First-principles data

| formula | space group | method | result |
|---|---|---|---|
| NbHf2B4N | P6_3/mmc, no. 194 | PBEsol, fully quasi-harmonic | mean linear thermal expansion at 300 K in the full quasi-harmonic approximation by PBEsol 5.5 10⁻⁶/K |
| Sc2FeRh4SiB2 | P4/mbm | PBEsol | mean linear thermal expansion at 300 K in the full quasi-harmonic approximation by PBEsol 8.6 10⁻⁶/K; share of the other modes' expansion at 300 K that stiffening modes cancel, by PBEsol 0.0 % |
| Lu3PS3 | Pm-3m, no. 221 | PBEsol | mean linear thermal expansion at 300 K in the full quasi-harmonic approximation by PBEsol 9.9 10⁻⁶/K; share of the other modes' expansion at 300 K that stiffening modes cancel, by PBEsol 5 % |
| LuLiS2 | R-3m, no. 166 | PBEsol, fully quasi-harmonic | mean linear thermal expansion at 300 K in the full quasi-harmonic approximation by PBEsol 24.1 10⁻⁶/K |